Task: estimate the HSE06 hybrid DFT result for Cr incorporated on the Zr sublattice (Cr_Zr) in monoclinic ZrO2 (charge -2, spin 2, about C1 symmetry, nucleus: Zr with 7 O at 2.05 to 2.32 Å, 3.52 Å from the atom with the most spin) (remark: hardly checked against measurements for such a metal; the isotropic part lacks core polarization).
Answer: ⁹¹Zr dipolar hyperfine term T (A∥ = a_iso + 2T) -0.18 MHz

Task: estimate the r2SCAN on HSE06 geometries result for an Al–Sc defect pair (Al_Zr–Sc_Hf) in ordered Hf0.5Zr0.5O2 (space group Pc) (polar orthorhombic phase, Hf and Zr in alternate (001) planes, charge -1, spin 1/2, about C1 symmetry, nucleus: Zr with 7 O at 2.01 to 2.41 Å, 2.41 Å from the atom with the most spin) (remark: this charge is never the stable one; the isotropic part lacks core polarization; in a test radical the isotropic part was over 25% off the all-electron value).
Answer: ⁹¹Zr dipolar hyperfine term T (A∥ = a_iso + 2T) 0.26 MHz